Computed values

| formula | symmetry | system | functional | remark | result | measured |
|---|---|---|---|---|---|---|
| Ga3Al2P4Sb | Imm2 | - | r2SCAN+SOC | doubtful: it includes the strain energy of another functional's geometry | formation energy -0.49 eV per atom | - |
| InP | P4$_2$/mnm | (100) slab, thickness t = 17.9 Å | OFR2 | doubtful: it includes the strain energy of another functional's geometry | γ$_{surf}$ 0.46 J m-2 | InP (F-43m): surface energy 0.86 J/m² (single crystal, (110) face, indentation bend fracture) |
| Sr$_3$Al$_2$Si$_2$ | Immm | (010) slab, thickness t = 11.9 Å | HSEsol | - | calculated E$_{gap}$ 0.00 eV | - |
| Mg$_3$La$_3$PdAu$_2$ | P$\bar{6}$2m | - | mTASK | - | N(E) within ~0.2 eV of E$_F$ 0.754 states/eV per atom | - |
| La2RuIrP2O2 | P-4m2 | - | BEEF-vdW | - | N(E) within ~0.4 eV of E$_F$ 0.181 states/eV per atom | - |
| NbW5Mo2 | C2/m | neutral W vacancy (next to 2 Nb and 6 W), 24-atom cell, from the pure elements | HSE06 hybrid DFT | doubtful: it includes the strain energy of another functional's geometry | formation energy E$_f$ 4.68 eV | - |
| Pb$_7$S$_2$Se$_3$Te$_2$ | P$\bar{1}$ | Br at the Se position (Br$_{\mathrm{Se}}$) (site 1 of 2), 1 of 6 replaced | r2SCAN meta-GGA | - | substitution energy 0.09 eV | - |
| Ta$_2$NbWC$_2$ | P3m1 | (11$\bar{2}$0) slab, thickness t = 9.3 Å | vdW-DF3-opt2 | - | N(E) within ~0.2 eV of E$_F$ 0.698 states/eV per atom | - |